Calculated properties

| compound | case | theory | remark | result |
|---|---|---|---|---|
| protonolysis reaction Sn(CH3)4 + CH3C(O)OH → Sn(CH3C(O)O)(CH3)3 + CH4 in the gas phase | - | ωB97X-D3(BJ) | - | ΔrS(298 K, 1 bar) -18.1 J/(mol K); zero-point energy difference (products minus reactants) -3.1 kJ mol⁻¹ |
| N on O's site in amorphous Ga-Zn oxide (Ga:Zn = 1:1) | at an O site originally bonded to Ga at 1.86 Å, Ga at 1.87 Å, Zn at 1.93 Å, Fermi level at the conduction band minimum, against ½N2 and ½O2 | DFT-r2SCAN | a learned potential made the glass; not checked against measurements, and a related check on crystals missed; a single hole may be bound too weakly; one site in one model | defect formation energy E^f[X^q] for q = 0 4.48 eV |
| initially clean Ge(100)-p(2×2) with buckled dimers after adsorption of 1.6 S atoms per nm² | reaction H2S(g) → S(surface) + H2(g), lateral cell area of 1.28 nm² | r2SCAN+rVV10 | this method missed its lab check on metals; a rebuilt layer, which a real surface needn't reach | average reaction energy from zero to this coverage -0.92 eV |
| non-crystalline InGaZnO4 carrying 6.9 OH per nm² of surface | Cl atom (in BClHO; bonded to B; accepting an H bond from O) of the adsorbed product of the step O-BCl2* + H2O → O-BCl(OH)* + HCl (earlier: BCl3 binds at O-H and loses Cl as HCl), adsorbed at a surface density of 0.86 × 10¹⁴ per cm² | r2SCAN ΔSCF on r2SCAN+rVV10 geometries | its lab check passed, but had no case like this; one small patch, and a learned potential made the glass; the surface is metastable, as it has a lower form; the product may have lower forms | EB(Cl 2p3/2) (adsorbate-free surface E_vac = 0, calibrated to one experimental line) 204.30 eV |